Computed values

a (1 1 0)-oriented CsCl-type ZnGd surface (thickness t = 7.7 Å) was studied in PBE, where its magnetic moment per atom equals 3.69 μB/atom.
Within LDA, B_{N} (site 2 of 2) in WHfN (P31m, trigonal) (on 1 of 9 sublattice sites) is found to have a substitution energy E_sub of 2.55 eV.